iron (Im-3m), NSP calculation
functional: r2SCAN+rVV10
E$_f$: 1.03 eV/atom

Sr$_{15}$AcBiHf$_{15}$O$_{48}$ (P1)
functional: r2SCAN0
E$_f$: -3.60 eV/atom

V$_8$Si$_9$As$_7$ (P4mm)
functional: r²SCAN
calculated E$_g$: 0.00 eV

copper silver selenide (C2/m)
functional: r²SCAN
crystal density: 7.03 g/cc
E$_{hull}$ (compound itself excluded from the hull): 49 meV atom⁻¹
cohesion energy: 3.20 eV/atom
measured: AgCuSe (eucairite): density = 7.7 g/cm³

MgSi2O5 (P2/c)
functional: HSE
calculated E$_g$: 6.86 eV

CaZnWO$_5$ (C2/m)
functional: HSE
calculated smallest direct gap: 4.59 eV
calculated band-gap energy (incl. SOC): 4.57 eV

Rb$_2$LiCuMg$_2$Te$_4$ (C222), Na$_{\mathrm{Mg}}$
functional: r2SCAN+rVV10, against HSE06's band edges
dopant acceptor level above the VBM: 0.62 eV
deepest defect level measured from the nearest band edge: 0.62 eV

ZrZn$_2$Al (P4/mmm), (221)-oriented surface
functional: GGA-PBEsol
vacuum work function: 4.16 eV

CoSn2 (I4/mcm), (110) surface, slab: large
functional: RPBE
hydrogen adsorption energy calculated with the RPBE functional: 0.10 eV

KCaBiF$_6$ (Cmcm)
functional: HSE
calculated smallest direct gap: 5.96 eV

Ca$_{14}$YRuO$_4$(O$_2$)$_{14}$ (I-4m2)
functional: r²SCAN
atomic volume: 12.3 Å^3/atom

Nb$_{14}$Pd$_7$Mo$_8$Se$_8$S$_{32}$ (R3m)
functional: r²SCAN
E$_f$: -0.98 eV/atom

Ba2CuO3 (Immm), (001) surface
functional: r2SCAN+rVV10
E$_{vac}$ − E$_{VBM}$: 2.03 eV

Ti$_{16}$B$_{16}$H (Pmm2), NSP calculation
functional: r²SCAN
crystal density: 4.59 g/cc
cohesion energy: 6.22 eV/atom
electronic DOS g(E$_F$): 0.447 per eV per atom

In$_8$ZrRu(BO$_3$)$_{10}$ (P1)
functional: r²SCAN
net magnetic moment μ: 0.00 μB/atom

K$_2$ZnO$_2$ (Ibam)
functional: r2SCAN+rVV10
shear modulus: 15 GPa
Young's modulus E: 42 GPa